According to r²SCAN, trigonal Ce3Al4Si6 (P-3m1, #164) has a formation energy of -0.49 eV atom⁻¹.